Computed values

formula & space group & case & functional & remark & density of states within about 0.4 eV of the Fermi level [states/eV per atom] \\
\hline
AuAg5 & P-62m & - & HSE & - & 0.247 \\
Sn3SiGe4 & Cm & neutral Sn vacancy (site 1 of 6), 48-atom cell & r2SCAN+SOC & doubtful: a label or description may not fit the structure that was computed & 0.135 \\
Mg$_4$CuGa & I422, tetragonal & In on the Mg site, substitution level 1/16 & HISS & - & 0.314 \\
Mg2Pt9Ni & P4/mmm & Zn substituting for Mg, 1 in 8 & GGA-PBEsol & - & 0.959 \\
Au$_4$Ag$_3$Bi & Pmma, orthorhombic & - & r2SCAN+SOC & doubtful & 0.278 \\
TiPdZnAl & F$\bar{4}$3m, cubic & - & GGA-PBEsol & - & 0.648 \\
ZrTa$_2$AlC$_2$ & P6$_3$/mmc, hexagonal & - & r2SCAN+D3(BJ)-ATM & doubtful: the average over energy may be far from the value at the Fermi level itself, and can even change the other way & 0.265 \\
rock-salt niobium carbide & Fm$\bar{3}$m, cubic & Cu on the Nb site, substitution level 1/16 & GGA-PBEsol & - & 0.409 \\